At the r2SCAN0+SOC level, Ga3InAs2Sb2 (space group R3m) (+3% biaxial strain in the (11-20) plane) shows a calculated smallest direct gap of 0.508 eV and a mean in-plane stress, positive in tension of 3.840 GPa. According to LDA, SnTiS2Se2 (space group Pm) (at 2 GPa) has a calculated band gap of 0.0 eV. According to r²SCAN, Pt2Zr2GeC (space group R3m) has a formation energy of -0.3 eV per atom. At the HSE03 level, Cu2CaGeTe4 (space group I-42m) (-1.6% biaxial strain in the (100) plane) shows a volume of 30 Å³ per atom. According to MN12-SX, MgSrSF2 (space group P4mm) has a calculated band gap of 4.1 eV. At the r²SCAN level, GaAl4As3Sb2 (space group R3m) shows a mean electron effective mass of 0.12 electron masses. At the GGA-PBEsol level, NiAuPb2 (space group P-3m1) (-3.6% biaxial strain in the (10-10) plane) (remark: doubtful) shows an energy relative to the unstrained cell of 22.28 meV/atom. According to GGA-PBEsol, MoNa2O2Te2 (space group C2/c) (remark: doubtful) has a hole mass (harmonic mean over directions) of 1.081 m_e. According to HSE, AlGa3As2Sb2 (space group C2) has a volume of 26 Å³ per atom. At the r²SCAN level, InAg2La (space group Fm-3m) shows a calculated band gap of 0.0 eV. At the evGW0@r2SCAN level, Mo3WSSe7 (space group P3m1) (at 6 GPa) shows a calculated smallest direct gap of 1.569 eV. At the TM level, InLaSe2 (space group Pmn21) shows a formation energy of -1.4 eV per atom. According to MACE-MPA-0 (machine-learned potential), GaSrN (space group P4/nmm) (-2% uniaxial strain along [100]) has a lowest optical phonon at the zone centre (negative if imaginary) of 62.56 cm⁻¹. At the RPA@r2SCAN level, Rh2NiTi3 (space group P4/mmm) shows a formation energy of -0.6 eV per atom. According to PET-OMat-S (machine-learned potential), InNi2AgSb (space group P3m1) has a lowest optical phonon at the zone centre (negative if imaginary) of 81.84 cm⁻¹. At the HSE level, SnCuF6 (space group P-1) (-4.5% uniaxial strain along [010]) shows a net magnetic moment of 0.1 μB per atom. At the r²SCAN level, ZnBeGe2As4 (space group I-4) (+1% uniaxial strain along [110]) shows an energy relative to the unstrained cell of 0.828 meV/atom and a uniaxial stress, positive in tension of 1.246 GPa. At the r2SCAN+rVV10 level, PdBaAsO6 (space group P312) shows a volume of 14 Å³ per atom. At the Tersoff (force field) level, zinc-blende SiGe (-1% biaxial strain in the (110) plane) shows a volume of 21 Å³ per atom. According to MS2, KNaHgTe2 (space group I-4m2) has a mean electron effective mass of 0.10 electron masses. At the GGA-PBEsol level, cinnabar-type CdTe shows a lowest optical phonon at the zone centre (negative if imaginary) of 15.49 cm⁻¹. According to GGA-PBEsol, CaZr2Pt2 (space group I4/mmm) has an elastic constant C33 of 148.8 GPa, an elastic constant C44 of 29.91 GPa, a Drude plasma energy (mean over directions) of 3.328 eV, a Drude plasma energy (in the basal plane) of 3.163 eV, a Drude plasma energy (along c) of 3.636 eV and a resistivity times mean free path, ρλ (mean over directions) of 20.51 10⁻¹⁶ Ω m². At the PBEsol+DMFT level, Pd3S (space group Cmcm) shows a largest lasting moment of a d shell in the paramagnet of 0.018 μB, a largest instantaneous moment of a d shell of 0.751 μB and a mass enhancement of the quasiparticles of 1.083. According to HSE03, Ba2SrSiO5 (space group I4/mcm) has a calculated band gap of 4.6 eV.